Task: estimate the r2SCAN+rVV10 result for tetragonal (P4mm) BaTiO$_3$(001) sandwiched between SrO-terminated SrRuO$_3$(001) electrodes under short-circuit conditions (17 cation planes thick, ending in TiO2, at -2% biaxial strain, cubic perovskite SrRuO3 strained to fit the film, abrupt single-domain model, at the interface that the polarization points toward) (remark: not checked against measurements).
Answer: 2D density of Ti(film)···Sr(electrode) close contacts 26.5 per nm², shortest contact distance between film Ti and electrode Sr atoms 3.37 Å, average Ti–Sr contact length (Ti in the film, Sr in the electrode) 3.37 Å, 2D density of Ba(film)···Sr(electrode) close contacts 6.6 per nm², shortest contact distance between film Ba and electrode Sr atoms 4.07 Å and average Ba–Sr contact length (Ba in the film, Sr in the electrode) 4.07 Å